DFT results

Within r²SCAN, I-doped wurtzite CdS (P6₃mc) with I on 1.39% of the S sites (2.8×10²⁰ cm⁻³) (ordered neutral dopants, r2SCAN+rVV10 lattice parameters of the pristine host, spin-orbit coupling neglected) (remark: the same calculation in HSE06 missed its lab check) is found to have a calculated dopant-induced band-gap change ΔEg between host-derived band edges of -0.001 eV.
Within r²SCAN, InSb (space group F-43m) doped with 9.0×10²⁰ cm⁻³ Be occupying 6.25% of the In sublattice (ordered neutral dopants, r2SCAN+rVV10 lattice parameters of the pristine host, spin-orbit coupling neglected) (remark: the same calculation in HSE06 missed its lab check) is found to have a calculated dopant-induced band-gap change ΔEg between host-derived band edges of 0.059 eV.